DFT results

1. Ca2Mg12Mn4Rh9Pd8 in P-3m1, (0001) surface: DFT-r2SCAN γ_surf 0.25 J m-2
2. BaPbGaTaO6 in F-43m: DFT-r2SCAN average volume per atom 12.8 Å³ per atom
3. Rb2Pd3Se4 in Fmmm: DFT-r2SCAN formation energy per atom -0.83 eV/atom
4. KTlHg2S4 in I222: r²SCAN+rVV10 magnetic moment 0.00 μ_B/atom
5. La32NTe23 in I-4: r²SCAN+rVV10 average volume per atom 31.1 Å³ per atom
6. ZrAu in P4mm: DFT-r2SCAN formation energy per atom -0.54 eV/atom
7. W2NiPt3 in Pma2, neutral Ni vacancy defect, Ni-rich conditions: DFT-r2SCAN formation enthalpy 1.83 eV
8. monoclinic lutetia: DFT-HSE06 theoretical minimum direct energy gap 5.74 eV [experiment: Lu2O3 (cubic, Ia-3): band gap 5.8 eV]